| Crystal | Case | Theory | Remark | ΔEB(O 1s, initial state) with respect to the pristine-film O average [eV] | Initial-state contribution to the O 1s binding energy shift, referenced to the same atom with no defect present [eV] |
|---|---|---|---|---|---|
| glassy InGaZnO4 | O atom (bonded to 3 In and 1 Zn; 3.17 Å from the defect) at an O vacancy holding two H (charge 0; as two H on metals; the missing O was bonded to 2 In and 1 Zn; nearest metals In at 2.0 Å, In at 2.4 Å, Zn at 3.2 Å, Ga at 3.3 Å and Ga at 3.6 Å) | r²SCAN | not checked against measurements; a learned potential made the glass; with the core hole its sign may differ | 0.16 | 0.16 |